DFT results

Calculations on orthorhombic PdAg5 (Cmmm, #65) (under biaxial strain of +1.6% in the (100) plane) with DFT-r2SCAN yield a longest distance from Pd to its first shell of neighbours of 2.893 Å and a strain normal to the (100) plane of -2.262 %.